Relaxed structures from a DFT study of the aqueous cleavage of the Si-N bond of SiH(OH)2-NHSiH3 (a cluster model of silicon nitride) by HF with H3PO4; 3 further explicit waters, its parts already together

They can include metastable forms and fragments. Learned potentials proposed many of the starting structures.

The reactants' complex (1 F, 17 H, 1 N, 9 O, 1 P and 2 Si atoms, singlet), relaxed in B3LYP-D4 in a continuum of water:
31
pbc="F F F"
O -2.516 -1.349 1.241
Si -0.98 -1.851 1.279
O 0.001 -1.188 2.376
N -0.28 -1.421 -0.362
Si -0.908 -2.234 -1.866
F 0.852 1.207 2.211
O -0.973 1.18 -0.878
P -1.827 1.964 0.097
O -2.558 3.183 -0.641
O -0.89 2.717 1.137
O -2.91 1.183 0.785
O 2.582 -1.67 -0.062
O 2.566 0.913 0.493
O 1.481 1.887 -1.583
H -2.718 -0.373 1.071
H -0.948 -3.311 1.407
H 0.311 -0.232 2.336
H -0.449 -0.382 -0.512
H -2.324 -1.843 -1.989
H -0.748 -3.687 -1.664
H -0.084 -1.73 -2.98
H 1.855 1.043 1.248
H 0.758 -1.535 -0.314
H -1.967 3.75 -1.165
H -0.2 2.125 1.577
H 3.124 -1.919 -0.828
H 2.866 -2.256 0.659
H 2.17 1.346 -0.364
H 2.631 -0.073 0.309
H 1.562 2.851 -1.65
H 0.522 1.705 -1.37

The products' complex (1 F, 17 H, 1 N, 9 O, 1 P and 2 Si atoms, singlet), relaxed in B3LYP-D4 in a continuum of water:
31
pbc="F F F"
O -2.745 1.367 -0.264
Si -2.964 1.779 1.292
O -1.961 2.938 1.816
N -0.452 -1.219 0.984
Si -1.605 -2.421 0.246
F -2.69 0.446 2.195
O 2.142 1.388 0.276
P 0.84 2.065 -0.323
O -0.156 0.983 -0.71
O 1.307 2.831 -1.658
O 0.374 3.12 0.627
O 2.074 -2.407 1.127
O 0.759 -0.758 -2.621
O 2.883 -0.819 -0.97
H -1.8 1.228 -0.556
H -4.361 2.147 1.53
H 2.488 -1.893 0.394
H -0.298 -0.384 0.362
H -0.957 -2.86 -1.004
H -1.739 -3.513 1.227
H -2.873 -1.713 0.007
H -0.786 -0.855 1.886
H 2.466 0.567 -0.209
H -1.056 3.029 1.387
H 1.57 2.241 -2.385
H 2.594 -2.188 1.916
H 0.497 -1.649 1.144
H 0.228 -1.569 -2.631
H 0.304 -0.153 -1.987
H 2.181 -0.899 -1.672
H 3.738 -0.831 -1.427

An intermediate (1 F, 17 H, 1 N, 9 O, 1 P and 2 Si atoms, singlet), relaxed in B3LYP-D4 in a continuum of water:
31
pbc="F F F"
O -0.036 1.484 -1.463
Si 0.894 1.532 -0.074
O 0.604 0.311 1.035
N -0.711 2.473 0.804
Si -0.639 2.582 2.597
F 2.245 0.784 -0.766
O -3.398 -1.985 -0.699
P -2.144 -1.205 -0.668
O -2.337 0.195 -1.366
O -1.675 -0.973 0.82
O -0.921 -1.838 -1.434
O 2.299 -1.809 1.227
O 0.62 -0.385 -3.313
O 0.572 -3.452 -0.144
H 2.483 -2.082 2.141
H 1.654 2.738 0.299
H -0.799 -0.487 0.94
H -1.583 2.008 0.521
H 0.779 2.736 2.983
H -1.233 1.351 3.147
H -1.413 3.77 3.023
H 1.279 -0.411 1.086
H 1.248 -2.918 0.342
H -1.5 0.75 -1.437
H 0.345 0.952 -2.208
H 3.171 -1.691 0.817
H 0.061 -0.992 -2.782
H 0.158 -0.296 -4.161
H -0.765 3.406 0.38
H -0.331 -2.509 -0.918
H 1.073 -4.041 -0.73

The reactants' complex (1 F, 17 H, 1 N, 9 O, 1 P and 2 Si atoms, singlet), relaxed in B3LYP-D4 in a continuum of water:
31
pbc="F F F"
O -0.033 -2.309 -0.379
Si -0.475 -2.564 1.163
O 0.416 -1.877 2.308
N -2.164 -1.833 1.258
Si -3.417 -2.394 0.042
F 1.681 0.264 2.015
O -0.11 0.355 -1.017
P -0.803 1.418 -0.066
O -1.197 2.667 -0.924
O 0.287 1.934 0.922
O -2.002 0.802 0.564
O 0.882 3.59 -2.168
O 3.614 0.4 0.219
O 2.176 1.149 -1.898
H -0.018 -1.381 -0.714
H -0.635 -3.999 1.406
H 0.924 -1.003 2.191
H -2.531 -1.938 2.217
H -3.034 -1.776 -1.238
H -4.717 -1.915 0.545
H -3.333 -3.867 0.005
H 2.933 0.331 0.938
H -2.074 -0.784 1.11
H -0.41 3.102 -1.411
H 0.87 1.214 1.41
H 1.482 2.81 -2.098
H 1.329 4.305 -1.689
H 4.261 1.046 0.541
H 2.792 0.905 -1.147
H 0.79 0.639 -1.413
H 2.518 0.708 -2.69
